[HISS] near-interface H interstitial in the o-HfO2(100)/a-SiO2 stack, host a-SiO2, depth from interface 1: 1.8 Å, bonded neighbors: 1 O at q = +1, 1 Si at q = -1 (remark: one site in one model; shallow levels aren't counted): preferred charge state with EF at the top of the valence band of orthorhombic HfO2 = 1 e, q_stable at EF = E_CBM of orthorhombic HfO2 = -1 e